Simulation summary

According to DFT (r2SCAN), diffusion of the interstitial C along the Σ5 (210)[001] symmetric tilt grain boundary in fluorite NiSi2 (remark: not checked against measurements) has a segregation energy from the same defect in bulk NiSi2 (negative if bound) of -2.89 eV.